Computed values

Ca3CdO4 (space group Pmmn) by r2SCAN+rVV10 => mass per unit volume 3.87 g/cm³, energy relative to the most stable decomposition products 111 meV per atom, energy of cohesion 5.11 eV/atom